Computed values

1. TaRu3 in P63/mmc: vdW-DF3-opt2 density of electronic states g(E) within roughly 0.2 eV on either side of the Fermi level 1.255 states/eV per atom
2. Ta4Nb5 in P-3m1, on the lattice of Ta4W5: hybrid DFT (HSE06) density of electronic states g(E) within roughly 0.2 eV on either side of the Fermi level 1.025 states/eV per atom
3. silver fluoride in P63/mmc: DFT (PBEsol) density of electronic states g(E) within roughly 0.2 eV on either side of the Fermi level 0.338 states/eV per atom, average electron speed at the Fermi level 1.370 10⁵ m/s
4. Cu2PSe4 in I-42m: hybrid DFT (HSE06) density of electronic states g(E) within roughly 0.2 eV on either side of the Fermi level 0.715 states/eV per atom
5. Ta2HfC3 in Immm, lattice parameters set to Ta2TiC3 values: DFT (PBEsol) density of electronic states g(E) within roughly 0.2 eV on either side of the Fermi level 0.261 states/eV per atom, isotropically averaged Drude plasma energy 7.032 eV, product of resistivity and electron mean free path, averaged over directions 8.704 10⁻¹⁶ Ω m²
6. RuCoAl in Cmcm: DFT-LDA density of electronic states g(E) within roughly 0.2 eV on either side of the Fermi level 1.147 states/eV per atom, near-EF spin polarization -5.56 %, largest atomic spin magnetic moment 1.242 μB
7. PdNiGe in P4/nmm, +1% uniaxial strain along [001], other dimensions held: r2SCAN+rVV10 density of electronic states g(E) within roughly 0.2 eV on either side of the Fermi level 0.164 states/eV per atom, E(ε) − E(0) 1.314 meV per atom, uniaxial tensile stress (negative in compression) 3.046 GPa
8. β-tin, uniaxial [100] strain of +0.5%: r2SCAN+rVV10 density of electronic states g(E) within roughly 0.2 eV on either side of the Fermi level 0.436 states/eV per atom, average electron speed at the Fermi level 13.34 10⁵ m/s, E(ε) − E(0) 0.094 meV per atom, uniaxial tensile stress (negative in compression) 0.172 GPa
9. Zr2Zn in P63/mmc: vdW-DF-cx density of electronic states g(E) within roughly 0.2 eV on either side of the Fermi level 1.458 states/eV per atom
10. BaGe2 in P-3m1: hybrid DFT (HSE06) density of electronic states g(E) within roughly 0.2 eV on either side of the Fermi level 0.075 states/eV per atom
11. Ti3Pt4 in I4/mmm: BLYP density of electronic states g(E) within roughly 0.2 eV on either side of the Fermi level 0.785 states/eV per atom
12. Cs2NaCdF6 in Fm-3m: WC density of electronic states g(E) within roughly 0.2 eV on either side of the Fermi level 0.857 states/eV per atom